Calculated properties

Ra3PaO6 (space group R-3)
functional: DFT-r2SCAN
mean Bader charge (Ra): 1.62 e
mean Bader charge (Pa): 2.90 e
mean Bader charge (O): -1.29 e

Sc4AlSnN2 (space group P-6m2)
functional: DFT-r2SCAN
mean Bader charge (Sc): 1.59 e
mean Bader charge (Al): -1.21 e
mean Bader charge (Sn): -1.11 e
mean Bader charge (N): -2.01 e

rhombohedral ULa3Rb3S8 (space group No. 166)
functional: r2SCAN+rVV10
mean Bader charge (Rb): 0.81 e
mean Bader charge (La): 1.93 e
mean Bader charge (U): 2.14 e
mean Bader charge (S): -1.30 e

monoclinic ordered Cs0.5Rb0.5NH2 (space group No. 6)
functional: r2SCAN+rVV10
mean Bader charge (Cs): 0.80 e
mean Bader charge (Rb): 0.83 e
mean Bader charge (N): -1.33 e
mean Bader charge (H): 0.26 e

monoclinic AlCs3O3 (space group No. 14)
functional: DFT-r2SCAN
mean Bader charge (Cs): 0.80 e
mean Bader charge (Al): 2.52 e
mean Bader charge (O): -1.64 e

orthorhombic ordered Ta0.8125Nb0.1875 (space group No. 38)
functional: DFT-r2SCAN
mean Bader charge (Ta): -0.03 e
mean Bader charge (Nb): 0.14 e

LaIn2 (space group P6/mmm)
functional: DFT-r2SCAN
mean Bader charge (La): 1.26 e
mean Bader charge (In): -0.63 e

CaCu9Ag2 (space group R-3m)
functional: DFT-r2SCAN
mean Bader charge (Ca): 1.39 e
mean Bader charge (Cu): -0.14 e
mean Bader charge (Ag): -0.05 e

cubic PbCa6O8 (space group No. 225)
functional: DFT-r2SCAN
mean Bader charge (Ca): 1.55 e
mean Bader charge (Pb): 1.97 e
mean Bader charge (O): -1.41 e

tetragonal Ir6RuHf (space group No. 123)
functional: DFT-r2SCAN
mean Bader charge (Hf): 1.88 e
mean Bader charge (Ru): 0.43 e
mean Bader charge (Ir): -0.38 e

monoclinic HgK2TeSe (space group No. 11)
functional: r2SCAN+rVV10
mean Bader charge (K): 0.80 e
mean Bader charge (Hg): 0.14 e
mean Bader charge (Te): -0.71 e
mean Bader charge (Se): -1.04 e

tetragonal ordered Au3In0.75Al0.25 (space group No. 123)
functional: DFT-r2SCAN
mean Bader charge (Au): -0.37 e
mean Bader charge (In): 0.90 e
mean Bader charge (Al): 1.69 e